formula, space group, case, method, remark, result
titanium trialuminide (TiAl₃), I4/mmm, "Ru_Ti, rich limits from the elemental reference phases or the onset of spontaneous vacancy formation, neglecting secondary compound phases", PBEsol on r2SCAN geometries, not checked against measurements, dissolution energy of Ru from bulk Ru (Ti-rich) 0.17 eV; dissolution energy of Ru from bulk Ru (Al-rich) -1.44 eV
one extra H2O molecule (intact or dissociated into two OH groups) in amorphous In-Ga-Zn-O (In:Ga:Zn = 3:2:1), -, "mean over sites beside voids, Fermi level at the conduction band minimum, against water vapour", DFT-HSE06, "a learned potential made the glass; not checked against measurements, and a related check on crystals missed; without dispersion", "formation energy (charge 0, as two hydroxyls) -0.83 eV; formation energy (charge 0, as a whole molecule) -0.26 eV"